DFT results

Bi2Sb2S3Te2Se, sheet
functional: HSE06@PBE
remark: doubtful
electron affinity: 4.1 eV

Bi3SbTe6, 2D sheet, +1.6% biaxial strain in its plane
functional: DFT-LDA
electron affinity: 5.0 eV

Bi5SbTe9, 2D sheet, -1% biaxial strain in its plane
functional: DFT-LDA
electron affinity: 4.5 eV

cadmium oxide (CdO), 2D sheet
functional: HSE06 hybrid DFT
electron affinity: 3.9 eV

HfSn2S5Se, 2D sheet, +1.5% biaxial strain in its plane
functional: SCAN
remark: doubtful
electron affinity: 5.7 eV

ordered Ge0.5Sn0.5SSe, 2D sheet
functional: DFT (PBE)
electron affinity: 5.6 eV

ordered PbSnI3.5Br0.5, 2D sheet
functional: HSE06 hybrid DFT
remark: doubtful
electron affinity: 3.9 eV

ordered Sn0.5Ge0.5Se2, 2D sheet
functional: DFT (PBEsol)
electron affinity: 5.5 eV

ordered PbSe0.5Te0.5, 2D sheet
functional: DFT-LDA
electron affinity: 3.9 eV

HfSn2SSe5, 2D sheet, +0.5% uniaxial strain along a shortest lattice vector
functional: HSE06@PBE
remark: doubtful
electron affinity: 5.4 eV

ScSb3Se3Te3, 2D sheet
functional: rVV10
electron affinity: 4.6 eV

LaLuGeI2, 2D sheet, -1.2% biaxial strain in its plane
functional: HSE06@PBE
remark: doubtful
electron affinity: 4.0 eV

germanium monosulfide (GeS), 2D sheet, +1.5% uniaxial strain along a shortest lattice vector
functional: DFT (PBE)
electron affinity: 3.3 eV

SnSSe, 2D sheet
functional: DFT-LDA
remark: doubtful
electron affinity: 5.6 eV

SnPt2S6, 2D sheet
functional: DFT-LDA
electron affinity: 4.9 eV

BiScSe2Te, 2D sheet
functional: revTPSS
electron affinity: 5.0 eV